compound; space group; theory; remark; N(E) within ~0.2 eV of EF [states/eV per atom]
NiGe4; P4/nbm; DFT-LDA; doubtful; 0.361
Ca2Pt2Sn intermetallic; Immm; r2SCAN meta-GGA; -; 0.478